{"compound": "orthorhombic AuAgPd₁₄", "space_group": "No. 38", "method": "r2SCAN meta-GGA", "spin contribution to the total magnetic moment with SOC [μB per formula unit]": 4.64}